Computed values

A sheet of Sb4Ga2Se6Te3 (+1% biaxial strain in its plane) was studied in PBE, where its ⟨dNN⟩ equals 2.628 Å, its out-of-plane distance between the outermost atoms equals 8.762 Å, its minimum first-shell distance around Se equals 2.414 Å and its longest Se–neighbour distance in the first coordination sphere equals 2.994 Å. AgFeC2O6 (space group R-3) was studied in r²SCAN (remark: not the ground state; doubtful: it includes the strain energy of another functional's geometry), where its ΔEf equals -1.3 eV/atom. TiNb2TaC4 (space group P2/m, #10) (+1.5% uniaxial strain along [100]) was studied in r²SCAN, where its unit cell dimension a equals 5.521 Å, its b lattice parameter equals 3.132 Å, its unit cell dimension c equals 5.436 Å, its D_calc equals 8.682 g/cm³, its ⟨dNN⟩ equals 2.216 Å and its minimum first-shell distance around Nb equals 2.231 Å. Within LDA, MgAl2HfO6 (space group R32, #155) is found to have a volume of 9 A^3/atom.